formula & symmetry & case & theory & remark & result \\
\hline
HfNb$_5$ & P-3m1, no. 164 & (0001) facet & r2SCAN+rVV10 & - & surface energy 2.57 J/m2 \\
Cu$_2$MoO$_6$Pb & Pbca, no. 61 & - & r2SCAN+U & - & shear modulus 28 GPa; Young's modulus 70 GPa \\
Co$_3$Ni & P6$_3$/mmc, no. 194 & - & r²SCAN & - & largest atomic moment 1.94 μB; magnetisation 1.67 T; size of the spin polarisation at Fermi level 48 %; lead of parallel spins over the best other order 122 meV per magnetic atom \\
Be$_2$GeO$_{14}$Si$_3$Sr$_4$ & Cm, no. 8 & - & r2SCAN, of the electrons alone, at long wavelengths & - & birefringence 0.027; refractive index 1.695 \\
O$_3$PtSn & R-3, no. 148 & (0001) facet & r2SCAN+rVV10 & - & ionization energy 5.24 eV \\
Ge$_3$P$_7$Se$_3$ & P2$_1$, no. 4 & - & HSE06 & - & calculated band gap 0.58 eV \\
HgCd3GeTe6 & P-421m & - & HSE06 & - & volume 35.4 Å³/atom \\
MoNaO$_2$ & R-3m, no. 166 & temperature: 300 & Boltzmann equation in PET-OMat, on a structure that the potential relaxed and DFT didn't & without scattering by spins & mean lattice thermal conductivity at 300 K by the Boltzmann equation in a learned potential 14.63 W/(m K); lattice thermal conductivity in its best direction at 300 K by the Boltzmann equation in a learned potential 19.54 W/(m K); lattice thermal conductivity in its worst direction at 300 K by the Boltzmann equation in a learned potential 4.81 W/(m K); ratio of the best direction's lattice thermal conductivity to the worst's at 300 K by the Boltzmann equation in a learned potential 4.06; mean lattice thermal conductivity with one isotope of each element at 300 K by the Boltzmann equation in a learned potential 15.29 W/(m K); lattice thermal conductivity along a at 300 K by the Boltzmann equation in a learned potential 19.54 W/(m K) \\